DFT results

Task: estimate the DFT (r2SCAN) result for O8 V7 in I4̄2m.
Answer: density 5.39 g/cc, energy above the convex hull of competing phases 36 meV per atom, cohesive energy E_c 6.07 eV per atom and DOS at E_F 0.49 per eV per atom